Computed values

Within LDA, Ir3Ge [I4/mcm] is found to have a calculated band gap of 0.00 eV.

Within HSE, GdPd2In [Fm-3m] (+2% biaxial strain in the (001) plane, other dimensions held) is found to have a mean density of states in a window of roughly ±0.2 eV centred on EF of 0.480 states/eV per atom, a spin polarization around the Fermi energy of -4.94 %, a largest local magnetic moment (spin contribution) of 7.122 Bohr magnetons, an E(ε) − E(0) of 11.01 meV/atom and a mean in-plane stress σ∥ (positive = tensile) of 4.128 GPa.

Within r²SCAN, PtSi4C4Sn [P3m1] ((11-20) plane strained biaxially by +1.5%, remaining dimensions unchanged) (remark: without LO-TO splitting) is found to have a highest phonon wavenumber at q = 0 (without LO–TO splitting) of 876 cm-1.

Within HSE06+D3(BJ), Bi2Te2Se [C2/m] is found to have an atomic volume of 30.6 A^3/atom.